When an In atom (bonded to 6 O at 2.17 to 2.42 Å) in amorphous ternary oxide containing indium and zinc in a mole ratio of 2 to 1 (quenched, defect-free, sample ID 6) is calculated with LAK on r2SCAN geometries (remark: such values missed their lab check, which had only other elements; a learned potential made the glass), the quadrupole coupling C_Q of ¹¹⁵In is 218 MHz. We ran LAK on r2SCAN geometries on an In atom (bonded to 5 O; to 6 O without the defect; 3.87 Å from the defect) at interstitial H (charge +1; as a hydroxyl; nearest metals Ga at 2.4 Å, In at 2.6 Å, Ga at 2.7 Å, Ga at 3.1 Å and Ga at 3.2 Å) in amorphous phase of In-Ga-Zn-O with 3:2:1 cation stoichiometry (remark: such values missed their lab check, which had only other elements; a learned potential made the glass; includes a lasting rearrangement of the glass) and found that its quadrupole coupling C_Q of ¹¹⁵In is -208 MHz. We ran r²SCAN on an In atom (bonded to 5 O; 3.18 Å from the defect) at interstitial H (charge -1; as a hydroxyl; nearest metals In at 2.6 Å, In at 2.7 Å, In at 2.9 Å, In at 3.2 Å and In at 3.2 Å) in amorphous In2O3 (remark: such values missed their lab check, which had only other elements; a learned potential made the glass; metals trap two of the electrons, and in HSE06 such forms are almost never as stable as charge +1; includes a lasting rearrangement of the glass) and found that its quadrupole coupling C_Q of ¹¹⁵In is 109 MHz and its field-gradient asymmetry η is 0.73. We ran r²SCAN on an In atom (with a share of the trapped electrons; neighbours O at 2.06, 2.22, 2.23 and 2.37 Å; nearest metal In at 2.93 Å; 1.95 Å from the defect) at an O vacancy holding one H (charge -1; as H on metal; the missing O was bonded to 3 In; nearest metals In at 1.7 Å, In at 1.9 Å, In at 2.3 Å, Zn at 3.0 Å and In at 3.8 Å) in amorphous In-Zn oxide (In:Zn = 5:1) (remark: such values missed their lab check, which had only other elements; a learned potential made the glass; it may ionize in a larger cell; metals trap two of the electrons, and in HSE06 such forms are almost never as stable as charge +1) and found that its quadrupole coupling C_Q of ¹¹⁵In is -183 MHz and its field-gradient asymmetry η is 0.89. We ran r²SCAN on an In atom (bonded to 4 O and 1 H; to 5 O without the defect; 1.95 Å from the defect) at an O vacancy holding two H (charge 0; as two H on metals; the missing O was bonded to 2 In and 2 Ga; nearest metals Ga at 2.0 Å, Ga at 2.0 Å, In at 2.6 Å, In at 2.6 Å and Ga at 3.5 Å) in amorphous ternary oxide containing indium and gallium in a mole ratio of 2 to 1 (remark: such values missed their lab check, which had only other elements; a learned potential made the glass) and found that its quadrupole coupling C_Q of ¹¹⁵In is -267 MHz and its field-gradient asymmetry η is 0.76. When an In atom (neighbours O at 2.02, 2.07, 2.28, 2.28, 2.32 and 2.56 Å; nearest metal In at 3.07 Å; 3.96 Å from the defect) at an O vacancy (charge +2; the missing O was bonded to 1 In and 3 Ga; nearest metals Ga at 1.8 Å, Ga at 2.3 Å, In at 2.8 Å, Ga at 3.2 Å and Ga at 3.5 Å) in amorphous In-Ga oxide (In:Ga = 1:2) is calculated with HSE06 on r2SCAN geometries (remark: such values missed their lab check, which had only other elements; a learned potential made the glass), the quadrupole coupling C_Q of ¹¹⁵In is -438 MHz and the field-gradient asymmetry η is 0.20. We ran LAK on r2SCAN geometries on an In atom (bonded to 5 O; 3.21 Å from the defect) at interstitial H (charge +1; as a hydroxyl; nearest metals Zn at 2.5 Å, In at 2.6 Å, In at 2.7 Å, Zn at 2.9 Å and In at 3.1 Å) in amorphous phase of In-Ga-Zn-O with 2:1:2 cation stoichiometry (remark: such values missed their lab check, which had only other elements; a learned potential made the glass) and found that its quadrupole coupling C_Q of ¹¹⁵In is 243 MHz. We ran LAK on r2SCAN geometries on an In atom (neighbours O at 2.05, 2.11, 2.11, 2.12 and 2.47 Å; nearest metal Ga at 3.35 Å; 2.91 Å from the defect) at interstitial H (charge +1; as a hydroxyl; nearest metals Ga at 2.4 Å, In at 2.6 Å, In at 2.7 Å, In at 2.9 Å and In at 3.1 Å) in amorphous ternary oxide containing indium and gallium in a mole ratio of 3 to 1 (remark: such values missed their lab check, which had only other elements; a learned potential made the glass) and found that its quadrupole coupling C_Q of ¹¹⁵In is 227 MHz and its field-gradient asymmetry η is 0.68. When an In atom (with a share of the trapped electrons; neighbours O at 2.07, 2.10 and 2.19 Å; nearest metal In at 2.66 Å; 1.47 Å from the defect) at an O vacancy (charge 0; the missing O was bonded to 3 In; nearest metals In at 1.5 Å, In at 2.3 Å, In at 2.8 Å, In at 3.8 Å and In at 3.9 Å) in amorphous phase of In-Ga-Zn-O with 4:1:1 cation stoichiometry is calculated with r²SCAN (remark: such values missed their lab check, which had only other elements; a learned potential made the glass; includes a lasting rearrangement of the glass), the quadrupole coupling C_Q of ¹¹⁵In is -451 MHz and the field-gradient asymmetry η is 0.30. When an In atom (bonded to 6 O; 3.20 Å from the defect) at an O vacancy with one H 4.0 Å away (charge +1; as H on metal; the missing O was bonded to 1 In and 2 Zn; the metals nearest to the vacant site are Zn at 1.8 Å, In at 2.2 Å, Zn at 2.3 Å, In at 2.8 Å and Ga at 3.1 Å) in non-crystalline InGaZnO4 formed by cooling at 270 kelvin per picosecond is calculated with HSE06 on r2SCAN geometries (remark: such values missed their lab check, which had only other elements; a learned potential made the glass; includes a lasting rearrangement of the glass), the quadrupole coupling C_Q of ¹¹⁵In is -116 MHz. We ran HSE06 on r2SCAN geometries on an In atom (bonded to 5 O; 3.59 Å from the defect) at an O vacancy (charge +2; the missing O was bonded to 2 In and 2 Ga; nearest metals Ga at 1.7 Å, Ga at 2.2 Å, In at 2.5 Å, In at 2.9 Å and Ga at 3.1 Å) in amorphous ternary oxide containing indium and gallium in a mole ratio of 1 to 5 (remark: such values missed their lab check, which had only other elements; a learned potential made the glass; includes a lasting rearrangement of the glass) and found that its quadrupole coupling C_Q of ¹¹⁵In is 225 MHz.